Calculated properties

- CrLuOS2 (space group #12): r2SCAN O NQCC (absolute value) 2.19 MHz, position of the highest-frequency peak in the oxygen NQR spectrum 0.655 MHz